HSE06 on r2SCAN geometries gives a Ga atom (bonded to 4 O; 3.86 Å from the defect) at interstitial H (charge +1; as a hydroxyl; nearest metals In at 2.8 Å, In at 2.8 Å, Ga at 2.8 Å, In at 2.9 Å and Ga at 2.9 Å) in low-density a-InGaZnO₄ (ρ = 4.75 g/cm³) (remark: such values missed their lab check; a learned potential made the glass; the sign means little, as η is near 1) a nuclear quadrupole coupling constant C_Q of ⁷¹Ga of 17.2 MHz.
HSE06 on r2SCAN geometries gives a Ga atom (bonded to 5 O; 3.14 Å from the defect) at interstitial H (charge +1; as a hydroxyl; nearest metals Zn at 2.4 Å, In at 2.5 Å, In at 2.8 Å, Ga at 2.9 Å and Zn at 2.9 Å) in amorphous In-Ga-Zn oxide (In:Ga:Zn = 1:3:2) (remark: such values missed their lab check; a learned potential made the glass; the sign means little, as η is near 1) a nuclear quadrupole coupling constant C_Q of ⁷¹Ga of -20.0 MHz.
DFT-r2SCAN gives a Ga atom (bonded to 4 O; 3.94 Å from the defect) at an O vacancy holding one H (charge +1; as H on metal; the missing O was bonded to 3 Ga; nearest metals Ga at 1.8 Å, Ga at 2.0 Å, Ga at 2.9 Å, Ga at 3.0 Å and Ga at 3.4 Å) in Ga₂O₃ in the amorphous state (remark: such values missed their lab check; a learned potential made the glass) a nuclear quadrupole coupling constant C_Q of ⁷¹Ga of 24.6 MHz and an electric-field-gradient (EFG) asymmetry η of 0.24.
DFT-r2SCAN gives a Ga atom (neighbours O at 1.80, 1.85, 1.85 and 1.93 Å; nearest metal In at 2.92 Å; 2.48 Å from the defect) at an O vacancy (charge +2; the missing O was bonded to 1 In and 2 Ga; nearest metals Ga at 2.1 Å, In at 2.4 Å, Ga at 2.5 Å, Ga at 3.2 Å and Ga at 3.4 Å) in amorphous phase of In-Ga-Zn-O with 1:2:1 cation stoichiometry (remark: such values missed their lab check; a learned potential made the glass) a nuclear quadrupole coupling constant C_Q of ⁷¹Ga of 22.8 MHz and an electric-field-gradient (EFG) asymmetry η of 0.60.
r2SCAN with semicore states predicts that a Ga atom (bonded to 4 O at 1.81 to 1.95 Å) in amorphous In-Ga-Zn oxide (In:Ga:Zn = 2:2:1) (defect-free, quenched sample 6) (remark: such values missed their lab check; a learned potential made the glass) has a nuclear quadrupole coupling constant C_Q of ⁷¹Ga of -22.5 MHz.
LAK on r2SCAN geometries predicts that a Ga atom (bonded to 4 O at 1.83 to 1.90 Å) (the lower in coupling of 2 such) in amorphous oxide of Ga and Zn in the atomic ratio 1:5 (no defects, quench #2) (remark: such values missed their lab check; a learned potential made the glass; the sign means little, as η is near 1) has a nuclear quadrupole coupling constant C_Q of ⁷¹Ga of -10.9 MHz.
LAK on r2SCAN geometries gives a Ga atom (bonded to 4 O; 3.29 Å from the defect) at interstitial H (charge +1; as a hydroxyl; nearest metals In at 2.7 Å, In at 2.7 Å, In at 2.9 Å, Ga at 2.9 Å and In at 3.0 Å) in amorphous oxide of In and Ga in the atomic ratio 1:1 (remark: such values missed their lab check; a learned potential made the glass) a nuclear quadrupole coupling constant C_Q of ⁷¹Ga of -15.8 MHz.